DFT results

With r²SCAN+rVV10, we obtain for the etch step (*O)2Si(OH)2 + HF(g) + H2O(g) → (*O)SiF(OH)2 + *OH + H2O(g) (HF breaking the Si-O back bond, with H2O as the proton's relay) on amorphous SiO2 with 4.1 OH per nm² (at a site where one Si atom starts bonded to O at 1.60, O at 1.63, O at 1.64, O at 1.64 Å, 1.45 nm² cell) (remark: not checked against measurements; a better way to the gas may need less; one patch of a glass that a learned potential made; one site of one small amorphous model; the surface is metastable, as it has a lower form) a desorption energy of the volatile product of 0.67 eV.

Calculations on the etch step (*Si)3Si(OH) + HF(g) + HF(g) → (*Si)2SiF(OH) + *SiH + HF(g) (HF breaking the Si-Si back bond, with a second HF as the proton's relay) on (111) face of silicon with all top-layer atoms singly terminated by OH (1.15 nm² supercell) with RPBE//r²SCAN+rVV10 (remark: not checked against measurements; a better way to the gas may need less) yield a desorption energy E_des of the volatile product of 0.20 eV.